Simulation summary

Within r2SCAN meta-GGA, SnS2 (space group R-3m, rhombohedral) is found to have a λ (r2SCAN, electron doping of 0.1 e/atom) of 1.01, an ω_log (r2SCAN, electron doping of 0.1 e/atom) of 17.3 meV, a Tc (anisotropic, r2SCAN, 0.1 e⁻/atom doping) of 14.7 K and a r2SCAN-calculated critical temperature for superconductivity at an electron doping level of 0.1 per atom of 14.8 K.